At the DD-PBE0 on HSE06 geometries level, a pair made of a Mg-on-Ga substitution and a Mg-on-Ga substitution in zinc-blende gallium phosphide (F-43m) (charge -1, spin 1/2, about C2v symmetry, nucleus: Ga with 4 P at 2.35 to 2.37 Å, 5.97 Å from the atom with the most spin, mean of 2 alike) (remark: probably depends on the cell's size) shows a net spin on the atom (in its Voronoi cell) of 0.009 electrons. According to HSE, Al on Zr's site next to interstitial H in HfZrO4 (Pc) (polar orthorhombic phase, Hf and Zr in alternate (001) planes, charge +1, spin 1/2, about C1 symmetry, nucleus: Hf with 7 O at 2.05 to 2.27 Å, 2.11 Å from the atom with the most spin) (remark: a lower, rearranged state exists) has a net spin on the atom (in its Voronoi cell) of -0.008 electrons and a net d spin on the atom (in its PAW sphere) of -0.008 electrons.